## rhombohedral CaAgTi(PO4)3 (R3c, #161)
DFT-r2SCAN results
magnetic moment per atom: 0.00 μB/atom

## cubic MoCr3N (Pm-3m, #221)
DFT-r2SCAN results
magnetic moment per atom: 0.00 μB/atom

## orthorhombic KNaMnS3 (Cmcm, #63)
r2SCAN+rVV10 results
magnetic moment per atom: 0.50 μB/atom

## La8CoIr2 (C2/m)
DFT-r2SCAN results
magnetic moment per atom: 0.00 μB/atom

## triclinic CuHgF3 (P-1, #2)
DFT-r2SCAN results
magnetic moment per atom: 0.00 μB/atom

## tetragonal Ca2FeO4 (I4/mmm, #139)
r2SCAN+U results
magnetic moment per atom: 0.57 μB/atom

## Ti4Rh2Zn3 (C2/m)
DFT-r2SCAN results
magnetic moment per atom: 0.00 μB/atom

## monoclinic Cu3Mn4S8 (Cm, #8)
DFT-r2SCAN results
magnetic moment per atom: 1.00 μB/atom